formula & space group & case & functional & remark & result & experimental value \\
\hline
adsorbate-free Co (0001) facet & - & surface Co atom (bonded to 9 Co, and to O of the adsorbate; 0.1 Å above the adsorbate-free surface's top heavy atom; one of 2 alike) beside the adsorbed product of the step OMe* → O* + CH3* (earlier: OMe is adsorbed alone), coverage 1.19 per nm² & PBEsol ΔSCF on r2SCAN+rVV10 geometries & the product may have lower forms; about the mean of a spin-split line & cobalt 2p3/2 core-electron binding energy shift (ΔCEBE) from the same level in the substrate 0.04 eV & - \\
α-AlF3(01-12) with a single AlF3 ad-unit & - & reaction Al(OiPr)3* → Al(OiPr)3(g) at the added Al atom (originally bonded to 5 F), 1.92 nm² cell & HSE06-D3(BJ)//r2SCAN+rVV10 & not checked against measurements & ΔE_des of the etch product 4.59 eV & - \\
the reaction Ta(NH2)Cp2* → TaCp2(NH)* + H* on N-terminated ε-TaN(10-11) & - & - & rev-vdW-DF2 & this method puts whole depositions too far uphill & reaction energy E_rxn, non-interacting separate adsorbates -1.53 eV & - \\
Si dangling bond (backed by two O and one Si) with P in place of the Si near the interface of SiO2 on Si(111) & - & 1.4 Å into the amorphous SiO2 from interface 1 & HSE06 hybrid DFT & one site in one model; one charge is only metastable; this method missed its lab check & defect level (0/-1) above EV of silicon 2.44 eV & - \\
InAs (F-43m) with Ti on 3.12% of the In sites (5.6×10²⁰ cm⁻³) & - & periodic array of neutral dopants, at the undoped r2SCAN+rVV10 lattice, site symmetry -42m, no spin-orbit coupling & TASK on r2SCAN geometries & not checked against measurements; another form is close in energy, and other methods may prefer it & supercell magnetic moment per dopant atom 1 μB; local magnetic moment of Ti 1.00 μB; magnetic moment μNN on the neighbors of Ti -0.15 μB & - \\
gas-phase DEA pathway of Cr(C2H4)(CO)4 with Cr(CO)4⁻ as the ionic fragment and C2H4 as the neutral fragment & - & - & PBE0-D3(BJ)//ωB97X-D3(BJ) & not checked against measurements & thermochemical threshold Eth(0 K) -0.33 eV & - \\
baddeleyite (zirconia) & - & complex formed by Zr-site La and interstitial H, charge -1, spin 1/2, about C1 symmetry, nucleus: Zr with 7 O at 2.09 to 2.27 Å, 3.32 Å from the atom with the most spin & PBEsol on HSE06 geometries & hardly checked against measurements for such a metal; this charge is never the stable one; much of the isotropic part may be the PAW potential's error; the isotropic part is numerically unsure by about 3 MHz; the orbital term is left out, and may be large; the isotropic part lacks core polarization & ⁹¹Zr Fermi contact term A_iso 19.1 MHz & - \\
silicon carbodiimide nitride & Aea2 & Si-site Pb & r2SCAN with HSE06 band edges & a charge may not be stable; such peaks were too low in GaN & peak emission energy Eem for electron capture at charge -1 (if radiative) 2.14 eV & - \\
amorphous 1:2:1 indium-gallium-zinc oxide & - & O atom (bonded to 1 In, 1 Ga and 2 Zn; 3.78 Å from the defect) at an O vacancy with one H 3.3 Å away (charge -1; as H on metal; the missing O was bonded to 2 Ga and 1 Zn; the metals nearest to the vacant site are In at 1.5 Å, Ga at 1.8 Å, Zn at 2.1 Å, In at 3.2 Å and Ga at 3.3 Å) & r2SCAN meta-GGA & such values missed their lab check; a learned potential made the glass; metals trap two of the electrons, and in HSE06 such forms are almost never as stable as charge +1; the sign means little, as η is near 1 & NQCC C_Q for ¹⁷O -2.36 MHz; electric-field-gradient (EFG) asymmetry η 0.95 & - \\
titanium nitride & Fm-3m & N-site Sn & PBEsol on r2SCAN geometries & not checked against measurements & E_sol(Sn) vs. bulk Sn and N2 11.31 eV & - \\
aluminum nitride & - & complex formed by N-site O and Al-site Y, charge 0, spin 1/2, about C1 symmetry, nucleus: Al with 3 N at 1.90 to 1.92 Å and 1 O at 2.01 Å, with the most spin & HSE06 hybrid DFT & this charge is never the stable one & quadrupole coupling constant CQ(²⁷Al) 9.71 MHz; EFG asymmetry (Vxx − Vyy)/Vzz 0.39; Voronoi spin population of the atom 0.252 electrons; l = 0 projected spin population in the atom's PAW sphere 0.024 electrons; l = 1 component of the spin population in the atom's PAW sphere 0.044 electrons; d-orbital spin population in the atom's PAW sphere 0.017 electrons & - \\
diamond(001)-2×1-H & - & neutral Si atom on C's site, 1.01 nm² cell & r2SCAN+rVV10 & - & mean Si–host bond length with Si in the top atomic layer 1.85 Å; average Si–host bond length for Si in the second atomic layer 1.80 Å; mean Si–host bond length in the third atomic layer (between the dimer rows) 1.76 Å; mean Si–host bond length in the fourth atomic layer (between the dimer rows) 1.75 Å; mean bond length of Si to its host neighbors in the fourth layer below a dimer row 1.71 Å; mean Si-host bond distance (Si in the 6th atomic layer) 1.72 Å & - \\
Si(100)-(2×1), with one H on each dimer atom & - & Mo atom (in Cl4HMo; bonded to H and 4 Cl) of reacted MoOCl4 (split into Cl4Mo (on H) and O (on Si)), coverage 0.85 per nm² & r2SCAN ΔSCF on r2SCAN+rVV10 geometries & not checked against measurements; other products may be lower; about the mean of a spin-split line; less sure for a transition metal in a compound & Mo 3d5/2 initial-state CLS relative to the Mo bonded to O and 4 Cl in the free MoOCl4 molecule -3.05 eV & - \\
cadmium telluride & - & Cd-site Ge, net spin 1 μB at charge +1 and 0 μB at charge 0 & r2SCAN meta-GGA & this method missed its lab check & trap level Et − Ev (+/0) 0.51 eV; trap depth Ec − Et (+/0) 0.66 eV & CdTe (F-43m): defect level below the conduction band 0.95 eV (for Ge, deep donor, Cd site) \\
Ti diffusion along the coincidence interface of Ir(111) with Si-terminated 3C-SiC(111) & - & matched at 4:3 surface cells, rotated by 30°, SiC strained by 1.9% and 1.9% & r2SCAN meta-GGA & this method missed its lab check; an idealized interface & energy penalty for substitutional occupancy by Ti relative to its most stable state there 0.00 eV; energy of substitutional Ti paired with an Ir-site vacancy, relative to the lowest-energy Ti state there 1.06 eV & - \\
(-111)-oriented monoclinic HfO2 after surface hydroxylation (2.3 × 10¹⁴ terminal and 2.3 × 10¹⁴ bridging OH groups/cm²) & - & N atom (bonded to 2 C and W, and to Hf of the surface; one of 2 alike) of intact adsorbed W(NtBu)2(NMe2)2, coverage 0.57 per nm² & r2SCAN ΔSCF on r2SCAN+rVV10 geometries & not checked against measurements; at best metastable, as a reacted form is lower & N 1s binding energy shift with respect to N bonded to 2 C and W in gas-phase BTBMW -0.31 eV; initial-state part of the N 1s shift (relative to N bonded to 2 C and W in gaseous W(NtBu)2(NMe2)2) 0.63 eV; final-state (screening) part of the N 1s shift (relative to N bonded to 2 C and W in gaseous W(NtBu)2(NMe2)2) -0.94 eV & - \\
interstitial O near the interface of Al2O3 on Al0.25Ga0.75N(0001) & - & 5.4 Å into the Al0.25Ga0.75N from interface 2, the N face, (000-1), of Al0.25Ga0.75N against Al2O3, bonded to 2 Al + 2 Ga at charge +2, bonded to 2 Al + 1 N at charge 0 & HSE06 hybrid DFT & one site in one model; the defect moves or rebonds away from this site; this method missed its lab check & Fermi-contact term A_iso for N-14, atom of highest spin density, q = +1 23.0 MHz & - \\
o-Hf0.5Zr0.5O2(100)/a-SiO2 heterostructure & - & Hf atom (bonded to 6 O at 2.02 to 2.16 Å; 2.4 Å from the defect's centre; 3.9 Å into the orthorhombic Hf0.5Zr0.5O2 from the interface) at an O vacancy (charge +2; 4.5 Å into the orthorhombic Hf0.5Zr0.5O2 from the interface) in a stack & PBEsol ΔSCF on HSE06 geometries & atoms' shifts narrowly missed their lab check; one small model of the interface; the alloy is an ordered stand-in; includes a wider rearrangement of the stack; the frozen core made Hf's shifts 21% too large in test molecules & Hf 4f CLS vs. the same atom with the defect absent 0.33 eV; initial-state part of the defect-induced Hf 4f BE shift (same atom, with vs. without the defect) 0.34 eV; final-state (screening) contribution to the Hf 4f binding energy shift relative to the same atom in the defect-free structure -0.01 eV & - \\
InAl3P4 & P-43m & interstitial Cl, an ordered alloy & HSE06 hybrid DFT & a lower state may be missing; the host's gap may be too narrow; this method missed its lab check & trap level Et − Ev (+/-) 1.37 eV; trap depth Ec − Et (+/-) 1.03 eV & - \\
amorphous Ga-Zn oxide (Ga:Zn = 1:2) & - & O atom (neighbours Ga at 1.84 Å (which has 4 O), Zn at 1.89 Å (4 O), Ga at 1.90 Å (4 O); 2.04 Å from the defect) at an O vacancy (charge +2; the missing O was bonded to 1 Ga and 2 Zn; nearest metals Zn at 1.9 Å, Ga at 2.2 Å, Zn at 2.6 Å, Ga at 3.2 Å and Ga at 3.9 Å) & LAK with a full core hole on r2SCAN geometries & such values missed their lab check; a learned potential made the glass; includes a lasting rearrangement of the glass & ΔE_onset (O K-edge XAS, relative to the same atom without the defect) 0.88 eV; O K-edge XAS spectral centroid relative to that of the same atom in the absence of the defect 0.06 eV & - \\
OH-terminated anatase TiO2(001) (4.7 terminal OH nm⁻²) & - & C atom (in C8H19O3Ti; bonded to O and 3 C; one of 2 alike) of the adsorbed product of the step O-Ti(OtBu)3* + H2O → O-Ti(OH)(OtBu)2* + tBuOH (earlier: Ti(OtBu)4 binds at O-H and loses OtBu as tBuOH), coverage 0.78 per nm² & HSE06 ΔSCF on r2SCAN+rVV10 geometries & not checked against measurements; the real surface's full reconstruction is left out; the product may have lower forms & core-level C 1s binding-energy shift (relative to C bonded to O and 3 C in gaseous Ti(OtBu)4) 0.18 eV & - \\
Si dangling bond back-bonded to three Si atoms near the HfSiO4/Si(001) interface & - & 0.5 Å into the Si from interface 2, the lower (001) face of Si against HfSiO4, total charge 0, reaction: Si• + H2O → Si-OH + H & r2SCAN meta-GGA & one path at one site in one model; the released atom ends up bonded, not free; an end point may not be fully relaxed; more than one step, with one saddle converged; the path dips below its start; not checked against measurements & activation barrier in the forward direction 0.86 eV & - \\
appearance of Cl⁺ from gaseous SnCl4(NH3) under electron impact (co-products: SnCl3(NH3) + 2 e⁻) & - & - & CCSD(T)//ωB97X-D3(BJ) & not checked against measurements & thermochemical threshold Eth(0 K) 16.35 eV & - \\
Ga on Hf's site near the interface of amorphous HfO2 on amorphous InGaZn4O7 & - & 1.2 Å into the amorphous HfO2 from interface 2, at a site bonded to 6 O, Fermi level at the VBM of amorphous InGaZn4O7, against α-Ga and hcp Hf & HISS & one site in one model; a hybrid's energy for a metal is a doubtful reference; not checked against measurements & formation energy, charge state +1 5.18 eV; formation energy, charge state 0 7.06 eV & - \\